Simulation summary

According to r2SCAN+rVV10, the (20-21) surface of Rb2Na [P63/mmc] has a surface energy per unit area of 0.09 J m⁻².
According to DFT-r2SCAN, the (10-11) face of Cd8MgTeS8 [#162] has a surface energy per unit area of 0.44 J m⁻².
According to DFT-r2SCAN, the (120) face of OsSi2P4 [#7] (remark: may be polar) has a surface energy per unit area of 1.42 J m⁻².
According to DFT-r2SCAN, the (10-10) face of GaV3C2 [#194] has a surface energy per unit area of 2.02 J m⁻².